Calculated properties

Crystal  Symmetry  Case  Theory  Remark  Result
NiRh2Bi6  Cm  -  r²SCAN  -  bulk modulus 41 GPa
cesium nickel palladium sulfide (Cs<sub>2</sub>NiPd<sub>29</sub>S<sub>4</sub>)  P1  -  r²SCAN  -  volume 18.3 Å³ per atom
ferroelectric LiTaO<sub>3</sub>(11-20)  -  against: InP  HSE06, as a correction to r²SCAN+rVV10  a learned potential puts a cut that couldn't be used 0.36 J/m² lower  ionisation energy by HSE06 9.04 eV; electron affinity by HSE06 3.63 eV
Pd4 Pt5 Sc5 Sn4 Zn1  R3m  He interstitial defect  r²SCAN  in a cell of 19 atoms  binding energy of one added He atom -0.91 eV; volume that one added He atom takes up 2.5 Å³
Bi1 La1 O2 Se1  P4/mmm  -  r²SCAN  -  volume 19.7 Å³ per atom
Mg1 Sb1 Te3  R3m  -  r²SCAN  -  density 5.78 g/cm³; cohesive energy 2.56 eV/atom; states at Fermi level 0.715 per eV per atom
strontium scandium oxide (Sr<sub>2</sub>Sc<sub>2</sub>O<sub>5</sub>)  C2/m  -  r²SCAN+U ΔSCF, scaled to measurement  -  estimated energy of Ce³⁺'s lowest 4f-5d absorption 2.93 eV
Lu2 O7 S2 Ti3  Cmc2<sub>1</sub>  -  HSE  -  theoretical band gap 1.93 eV
Zr5Mo2Ge2C6  P63/mmc  -  LDA  -  energy of formation -0.66 eV per atom
Mg2SnSiAs4  I-4  -  DD-r²SCANH with spin-orbit coupling  -  theoretical band gap 2.04 eV
Cu3 Mn1 Rb6 S8 Se4 Ta2  Fddd  -  HSE  -  theoretical band gap 0.95 eV
Cd15 Ga1 P1 Te31 Zn16  Cm  -  HSEsol  -  energy of formation -0.54 eV per atom
Br3 Cs2 Cu2 I3 Mg1  P2<sub>1</sub>/m  -  HSE  -  theoretical least direct gap 3.18 eV; theoretical band gap with spin-orbit coupling 3.09 eV
Po3 Y2(111)  Fddd  -  r²SCAN  -  surface energy 0.42 J/m²
hafnium zirconium nitride (HfZr<sub>2</sub>N)  Cmc2<sub>1</sub>  (021) surface plane  r²SCAN  -  surface energy 2.18 J/m²
Ba2GaTaO6  Fm-3m  -  r²SCAN  -  binding energy of a hydrogen-like donor 74.8 meV; orbital radius of a hydrogen-like donor 3.4 Å; static permittivity that screens a point charge 28.3
Cu2 Hg1 S2 Se2 Sn1  C2  -  r²SCAN+rVV10  -  elongation of the equilibrium shape 1; flatness of the equilibrium shape 1.18; share of the equilibrium shape on its main form of face 21 %; mean surface energy of the equilibrium shape 0.53 J/m²; formation energy of a 5 nm particle -0.258 eV per atom; sphericity of the equilibrium shape 0.95
yttrium titanium oxide (Y<sub>3</sub>TiO<sub>6</sub>)  Ia-3  neutral Ti vacancy  r²SCAN+U  -  change of the net moment by a vacancy -4 μB
Ag2 Ba1 Ge1 S4  I-42m  face: (0 0 1)  r²SCAN  -  surface energy of the lowest termination of (001) 0.35 J/m²
wurtzite-derived Mg<sub>2</sub>SbN<sub>3</sub>(100)  -  -  the study of adsorption in HSE06 (starting from r²SCAN+rVV10's structures)  -  adsorption energy of O by HSE06 1.91 eV; adsorption energy of S by HSE06 -0.26 eV; adsorption energy of O less that of S by HSE06 2.17 eV
Lu-Ru-Al compound LuRuAl  Pnma  -  r²SCAN  -  density 9.28 g/cm³; energy above competing phases 15 meV/atom; cohesive energy 5.36 eV/atom; states at Fermi level 0.60 per eV per atom
Pt-Al compound Pt<sub>7</sub>Al  Fm-3m  (110) surface plane  r²SCAN  -  work function 5.18 eV
NaGeN  P63mc  -  r²SCAN+rVV10  -  net moment 0.00 μB per atom
tantalum gallium silicide (Ta<sub>3</sub>Ga<sub>2</sub>Si<sub>4</sub>)  Fddd  (131) surface plane  r²SCAN  -  surface energy 1.81 J/m²